First-principles data

RuNb5SiGe (P-4m2), 2 + 2 superlattice | rev-vdW-DF2 | N(E) within ~0.4 eV of EF 0.511 states/eV per atom
AuAgCuPt2Ba (Pma2), 2 + 2 superlattice | r2SCAN+rVV10 | N(E) within ~0.4 eV of EF 0.331 states/eV per atom